Calculated properties

Within HSE06+D3(BJ)//r2SCAN+rVV10, a single Ni adatom on clean AlN(10-10) (remark: the same calculation in r2SCAN+rVV10 missed its lab check on metal adatoms; functionals disagree on its spin) is found to have an E_ads (vs. isolated atom, negative = bound) of -2.482 eV.
the Cu monomer on W(110) with a quarter of the first-layer atoms replaced by Ta was studied in DFT-PBEsol (remark: the same calculation in r2SCAN+rVV10 missed its lab check on metal adatoms; the added element's arrangement is assumed), where its E_ads (vs. isolated atom, negative = bound) equals -3.932 eV.
Within r2SCAN+rVV10, a single adatom of Co on the Ta(110) substrate capped with one pseudomorphic Mo layer (remark: this method missed its lab check on metal adatoms; the added element's arrangement is assumed) is found to have an E_ads (vs. isolated atom, negative = bound) of -4.037 eV.
a Ru self-adatom on Ru(0001) with 25 at.% Sb in the outermost layer was studied in RPBE (remark: the same calculation in r2SCAN+rVV10 missed its lab check on metal adatoms; functionals disagree on its spin; the added element's arrangement is assumed), where its E_ads (vs. isolated atom, negative = bound) equals -4.101 eV.
Within DFT-PBEsol, Ru on Cu(111)-supported pseudomorphic bilayer Ni (one adatom) (remark: the same calculation in r2SCAN+rVV10 missed its lab check on metal adatoms; the added element's arrangement is assumed) is found to have an E_ads (vs. isolated atom, negative = bound) of -5.492 eV.
Within DFT-PBEsol, a single Ru adatom on the Rh(111) surface (remark: the same calculation in r2SCAN+rVV10 missed its lab check on metal adatoms; functionals disagree on its spin) is found to have an E_ads (vs. isolated atom, negative = bound) of -5.356 eV.
a single adatom of Co on the Mo(110) substrate capped with one pseudomorphic Pd layer was studied in RPBE (remark: the same calculation in r2SCAN+rVV10 missed its lab check on metal adatoms; the added element's arrangement is assumed), where its E_ads (vs. isolated atom, negative = bound) equals -2.463 eV.
Within DFT-PBEsol, a single Ru adatom on one layer of pseudomorphic Ag on Pt(111) (remark: the same calculation in r2SCAN+rVV10 missed its lab check on metal adatoms; the added element's arrangement is assumed) is found to have an E_ads (vs. isolated atom, negative = bound) of -3.231 eV.
Within rev-vdW-DF2, a single Ru adatom on graphene under 3% of biaxial tension (remark: the same calculation in r2SCAN+rVV10 missed its lab check on metal adatoms) is found to have an E_ads (vs. isolated atom, negative = bound) of -2.195 eV.
Within DFT-PBEsol, Cu on Ir(111)-supported pseudomorphic bilayer Ru (one adatom) (remark: the same calculation in r2SCAN+rVV10 missed its lab check on metal adatoms; the added element's arrangement is assumed) is found to have an E_ads (vs. isolated atom, negative = bound) of -3.512 eV.
a single H adatom on clean GaN(10-10) was studied in HSE06+D3(BJ)//r2SCAN+rVV10 (remark: not checked against measurements), where its E_ads (vs. isolated atom, negative = bound) equals -2.928 eV.